Simulation summary

formula	case	functional	remark	result
amorphous InGaZnO4 (cooled at 270 K/ps)	Zn atom (bonded to 4 O; to 3 O without the defect; 2.83 Å from the defect) at interstitial H (charge -1; as a hydroxyl; nearest metals Zn at 2.6 Å, Zn at 2.7 Å, Zn at 2.8 Å, In at 2.9 Å and In at 3.3 Å)	DFT-r2SCAN	not checked against measurements; a learned potential made the glass; metals trap two of the electrons, and in HSE06 such forms are almost never as stable as charge +1; includes a lasting rearrangement of the glass; without the cell's charged background, about 0.2 eV higher per unit of positive charge; with the core hole its sign may differ	ΔEB(Zn 1s, initial state) with respect to the pristine-film Zn average 0.22 eV; defect-induced initial-state shift in the Zn 1s binding energy of the same atom -0.48 eV
the reaction Ti(CH2)(CH3)* → Ti(CH3)* + CH2* on N/Ti-terminated TiN(100)	-	harmonic transition-state theory on RPBE//rev-vdW-DF2	-	decadic logarithm of the forward rate coefficient in s⁻¹ at 200 °C -10.9; decadic logarithm of the forward rate coefficient in s⁻¹ at 300 °C -6.7; decadic logarithm of the forward rate coefficient in s⁻¹ at 400 °C -3.8; log10(k_rev/s⁻¹) at 300 °C, per site at unit coverages 11.4
amorphous In-Ga-Zn-O (In:Ga:Zn = 1:3:2)	Zn atom (neighbours O at 1.92, 1.94 and 2.05 Å; nearest metal Ga at 2.70 Å; 2.34 Å from the defect) at an O vacancy (charge +1; the missing O was bonded to 1 In, 1 Ga and 1 Zn; nearest metals In at 2.3 Å, Zn at 2.3 Å, Ga at 2.6 Å, Zn at 3.2 Å and Ga at 3.6 Å)	LAK on r2SCAN geometries	a learned potential made the glass; it may ionize in a larger cell; this form is never the stable one in HSE06	site-projected s spin magnetisation (PAW sphere) 0.042 electrons; spin-up minus spin-down p occupancy of the atom's PAW sphere 0.032 electrons; net spin of d character in the atom's projector augmented-wave sphere 0.004 electrons
an extra Ir atom in amorphous SiO2	charge +1, Fermi level at mid-gap, mean over cells' lowest sites	r2SCAN+rVV10 on r2SCAN geometries	not checked against measurements; a learned potential made the glass	solution energy with bulk iridium as the reference state 5.56 eV; E_sol (ref. free Ir atom) -2.01 eV
zero-bias MIM junction of FE Hf0.5Zr0.5O2(111) (Pca2_1) with Ru(0001) on both sides	thickness: 6 cation planes, alloy: ordered, electrodes: hcp Ru strained to the film, model: abrupt single-domain, P reference: cubic fluorite, top interface: +1/2 N per outermost cation, P direction: bottom to top	PBEsol on r2SCAN+rVV10 geometries	the same calculation in HSE06 missed its lab check	n-type Schottky barrier with polarisation pointing away from the interface 1.60 eV; φBn at the interface where P points from the film into the electrode 1.88 eV; hole injection barrier at the electrode from which the polarization points away 2.42 eV; depth of the valence-band maximum below the electrode Fermi level (P toward the interface) 2.14 eV
a free-standing (100) film of 12 cation layers cut from tetragonal (P42/nmc) HfO2	indexed on a 3.6 × 3.6 × 5.2 Å cell, bare	one-shot HSE06 on r2SCAN+rVV10 orbitals and geometries	not checked against measurements; it may have no barrier to the lower form; only metastable; the k-mesh can miss a band edge	EEA from the bulk CB edge on the high-vacuum-level side of the film 1.53 eV; bulk-referenced electron affinity (lower-vacuum-level side) 0.57 eV
amorphous In-Ga-Zn oxide (In:Ga:Zn = 1:2:1)	Ga atom (bonded to 5 O; 3.98 Å from the defect) at an O vacancy holding two H (charge +2; as one H on metal and a hydroxyl; the missing O was bonded to 2 In, 1 Ga and 1 Zn; nearest metals Zn at 2.0 Å, Ga at 2.1 Å, In at 2.5 Å, In at 2.9 Å and Ga at 3.2 Å)	DFT-r2SCAN	such values missed their lab check; a learned potential made the glass	⁷¹Ga quadrupolar coupling constant C_Q 14.7 MHz; asymmetry parameter η of the electric field gradient tensor 0.70
abstraction reaction SiHCl3 + Cl → SiCl3 + HCl in the gas phase	-	ωB97M-V//ωB97X-D3(BJ)	-	enthalpy change from reactants to products at 298 K -42.9 kJ/mol; ΔGr at 1 bar and 100 °C -53.1 kJ/mol; ΔGr at 1 bar and 200 °C -55.8 kJ/mol; ΔGr at 1 bar and 300 °C -58.5 kJ/mol; ΔGr at 1 bar and 400 °C -61.0 kJ/mol